DFT (r2SCAN) predicts that a self-trapped hole polaron in SnSe2O6 (P2_1/c) has a polaron stabilization energy of 0.57 eV, a trap level above the valence band edge of 1.61 eV and a strain energy of the distorted lattice of 1.04 eV.
DFT (r2SCAN) gives a self-trapped hole polaron in AlHg2AgS4 (I-42m) (remark: no self-trapped carrier was found) a polaron stabilization energy of 0.00 eV.
DFT (r2SCAN) predicts that a self-trapped electron polaron in zircon-type HoAsO4 has a polaron stabilization energy of 0.77 eV, a level depth from the CBM (E_CBM − E) of 3.09 eV, a strain energy of the distorted lattice of 2.32 eV and a hopping energy barrier E_hop of 0.77 eV.
DFT (r2SCAN) gives a self-trapped hole polaron in V2Sr2O7 (C2/m) a polaron stabilization energy of 0.58 eV, a trap level above the valence band edge of 1.76 eV and a strain energy of the distorted lattice of 1.18 eV.
DFT (r2SCAN) gives a self-trapped electron in K2Ag4S3 (C2/m) (remark: no self-trapped carrier was found) a polaron stabilization energy of 0.00 eV.
r²SCAN+rVV10 predicts that a self-trapped hole polaron in Mg3Se2S (Cc) has a polaron stabilization energy of 0.17 eV, a trap level above the valence band edge of 0.61 eV, a strain energy of the distorted lattice of 0.44 eV and a hopping energy barrier E_hop of 0.03 eV.
DFT (r2SCAN) gives a self-trapped hole polaron in marrite (PbAgAsS3) (remark: no self-trapped carrier was found) a polaron stabilization energy of 0.00 eV.
DFT (r2SCAN) gives a self-trapped electron polaron in SnCdCu2Se2S2 (C2) (remark: no self-trapped carrier was found) a polaron stabilization energy of 0.00 eV.
DFT (r2SCAN) predicts that a self-trapped electron in BaPbF6 (R-3) has a polaron stabilization energy of 1.15 eV, a level depth from the CBM (E_CBM − E) of 2.86 eV, a strain energy of the distorted lattice of 1.71 eV and a hopping energy barrier E_hop of 0.55 eV.
r²SCAN+rVV10 gives a self-trapped hole polaron in ordered SiSe0.5S1.5 (Cm) (remark: no self-trapped carrier was found) a polaron stabilization energy of 0.00 eV.
DFT (r2SCAN) predicts that a self-trapped hole polaron in SnSrO3 (Imma) (remark: The perfect crystal gains by a distortion that a defect or a carrier set off in another calculation, so it is probably unstable at 0 K, and these numbers are for the undistorted form) has a polaron stabilization energy of 0.40 eV, a trap level above the valence band edge of 1.38 eV and a strain energy of the distorted lattice of 0.98 eV.
r²SCAN+rVV10 gives a self-trapped hole in GaSe (C2/m) (remark: no self-trapped carrier was found) a polaron stabilization energy of 0.00 eV.
r²SCAN+rVV10 gives a self-trapped hole polaron in ordered Mg0.75Zn0.25Te (P-43m) (remark: no self-trapped carrier was found) a polaron stabilization energy of 0.00 eV.
DFT (r2SCAN) gives a self-trapped electron in BaSrO2 (R-3m) (remark: no self-trapped carrier was found) a polaron stabilization energy of 0.00 eV.
DFT (r2SCAN) predicts that a self-trapped electron polaron in SnHf3Sr4O12 (P-1) has a polaron stabilization energy of 0.69 eV, a level depth from the CBM (E_CBM − E) of 2.14 eV, a strain energy of the distorted lattice of 1.45 eV and a hopping energy barrier E_hop of 0.54 eV.
r²SCAN+rVV10 gives a self-trapped hole in Ag2SnSeS2 (Cmc21) (remark: no self-trapped carrier was found) a polaron stabilization energy of 0.00 eV.
DFT (r2SCAN) gives a self-trapped hole polaron in Sr2P6O17 (P2_1) a polaron stabilization energy of 1.26 eV, a trap level above the valence band edge of 2.84 eV and a strain energy of the distorted lattice of 1.58 eV.
r²SCAN+rVV10 gives a self-trapped hole polaron in PdN2O6 (P2_1/c) a polaron stabilization energy of 0.16 eV, a trap level above the valence band edge of 0.74 eV, a strain energy of the distorted lattice of 0.58 eV and a hopping energy barrier E_hop of 0.07 eV.
DFT (r2SCAN) gives a self-trapped electron polaron in SrLi4P2 (R-3m) (remark: no self-trapped carrier was found) a polaron stabilization energy of 0.00 eV.
DFT (r2SCAN) predicts that a self-trapped hole polaron in ordered Mg0.75Zn0.25O (Cm) has a polaron stabilization energy of 0.32 eV, a trap level above the valence band edge of 0.94 eV, a strain energy of the distorted lattice of 0.62 eV and a hopping energy barrier E_hop of 0.07 eV.
DFT (r2SCAN) gives a self-trapped hole polaron in Ti3O3N2 (Cm) a polaron stabilization energy of 0.02 eV, a trap level above the valence band edge of 0.82 eV and a strain energy of the distorted lattice of 0.80 eV.
DFT (r2SCAN) gives a self-trapped electron polaron in Dy2OS2 (P2_1/c) a polaron stabilization energy of 0.11 eV, a level depth from the CBM (E_CBM − E) of 0.65 eV and a strain energy of the distorted lattice of 0.54 eV.
DFT (r2SCAN) predicts that a self-trapped electron in KNa2O(OH) (I4mm) (remark: no self-trapped carrier was found) has a polaron stabilization energy of 0.00 eV.
DFT (r2SCAN) gives a self-trapped hole polaron in CdP2 (Pna2_1) (remark: no self-trapped carrier was found) a polaron stabilization energy of 0.00 eV.